Calculated properties

Formula	Symmetry	System	Functional	Remark	Result
zinc-blende SiGe	F-43m	B on Ge's site next to a vacancy of Si, an ordered alloy, net spin 1 μB at charge 0 and 2 μB at charge -1	HISS	the spin is unsure; such values missed their lab check	emission width at 0 K (electron capture at charge 0) 0.10 eV
pristine (-111) facet of monoclinic-phase ZrO2	-	ordered monolayer of the carboxylic acid C19H38O2 (R-COOH → RCOO* + H*, R = octadecyl, H* on a surface anion)	rev-vdW-DF2	this kind of calculation missed its lab check	packing density with the lowest energy per molecule (out of 2.25 and 4.51) 2.25 molecules/nm²
S-site Sn in free-standing 1T-HfS2 single layer	-	-	HSE06	depends on the cell's size; such values missed their lab check	transition level above valence band (+1/0) 1.84 eV; transition level below conduction band (+1/0) 0.34 eV; transition level relative to the vacuum level (+1/0) -5.22 eV; transition level above valence band (0/-1) 2.27 eV; transition level below conduction band (0/-1) -0.09 eV; transition level relative to the vacuum level (0/-1) -4.79 eV
gaseous WF5(SMe)⁻	-	doublet, anion of: pentafluoro(methanethiolato)tungsten	ωB97X-D3(BJ)	-	Hirshfeld charge on the W atom 0.62 e; least positive Hirshfeld charge on one F atom -0.31 e; most positive Hirshfeld charge on one F atom -0.26 e; Hirshfeld charge on the methanethiolato ligand -0.27 e; Hirshfeld spin population on the W atom 0.77; lowest Hirshfeld spin population on one F atom 0.03
amorphous Ga-Zn oxide (Ga:Zn = 1:5)	-	Zn atom (bonded to 4 O at 1.93 to 2.05 Å) (the lower in coupling of 2 such), defect-free, quenched sample 2	LAK on r2SCAN geometries	such values missed their lab check; a learned potential made the glass	quadrupole coupling C_Q of ⁶⁷Zn 20.3 MHz
the gas-phase protolysis SnCl2 + CH3OH → Sn(CH3O)Cl + HCl	-	-	collision-limit rate theory on CCSD(T)//ωB97X-D3(BJ)	the same calculation in ωB97M-V missed its lab check on rates; no saddle was found, and the real rate may be far lower	log10 of an upper bound on the rate constant in cm³ molecule⁻¹ s⁻¹ (100 °C, high-pressure limit) -16.3; log10 of an upper bound on the rate constant in cm³ molecule⁻¹ s⁻¹ (200 °C, high-pressure limit) -15.0; log10 of an upper bound on the rate constant in cm³ molecule⁻¹ s⁻¹ (300 °C, high-pressure limit) -14.1; log10 of an upper bound on the rate constant in cm³ molecule⁻¹ s⁻¹ (400 °C, high-pressure limit) -13.5
freestanding Hf0.5Zr0.5O2 membrane with (001) faces and 6 cation layers, derived from the tetragonal P42/nmc polymorph	-	indices based on a 3.6 × 3.6 × 5.2 Å unit cell, layered Hf/Zr ordering, 4 adsorbed H2O per face, 26 Å² surface cell	r2SCAN+rVV10	not checked against measurements; the film left that phase as it relaxed, and what it became depends on the search	spacing between cation layers 1 and 2 (counted from the surface, mean of both faces) 2.643 Å; spacing between cation layers 2 and 3 (counted from the surface, mean of both faces) 2.616 Å; spacing between cation layers 3 and 4 (counted from the surface, mean of both faces) 2.626 Å
H/Si(100)-(2×1) with H-Si-Si-H dimers	-	etch step (*O)(*Si)(*SiH)SiF + HF(g) + H2O(g) → (*Si)(*SiH)SiF2···*OH + H2O(g) (HF adding across the Si-O back bond, with H2O as the proton's relay; O inserted in one of its back bonds), cell area 1.18 nm²	r2SCAN+rVV10	this method missed its lab check on barriers; a better way to the gas may need less	overall barrier (largest rise from any state to a later one, desorption included) 1.31 eV
1,3-dimethylimidazol-2-ylidene adsorbed on bare Cu(111)	-	intact molecule, surface coverage 1.14 nm^-2	vdW-DF2	the same calculation in r2SCAN+rVV10 missed its lab check	adsorption energy (negative if bound) -1.13 eV
CuAu-I ordered InGaAs2	P-4m2	P migration by the vacancy mechanism, an ordered alloy, path: the lowest for long-range travel within one plane, on As's site, paired with a vacancy of As, charge +1	r²SCAN	a rival form or path lies close; not checked against measurements	lowest principal value of the saddle's elastic dipole less the ground state's orientation average (positive if it expands the crystal) 0.3 eV; middle principal value of the saddle's elastic dipole less the ground state's orientation average (positive if it expands the crystal) 1.4 eV; highest principal value of the saddle's elastic dipole less the ground state's orientation average (positive if it expands the crystal) 14.2 eV
gas-phase dissociative electron attachment e⁻ + La(OMe) → La⁻ + OCH3	-	-	ωB97M-V//ωB97X-D3(BJ)	not checked against measurements; an atom's spin-orbit lowering may be too small	thermochemical threshold energy at 0 K 4.70 eV
an antiparallel bilayer of SnSe2 in AbC AcB stacking	-	at +2% biaxial strain, sites lettered from the bottom, anions in capitals	optB86b-vdW	not checked against measurements; sensitive to the choice of valence shells	interlayer spacing between the facing atomic planes 2.808 Å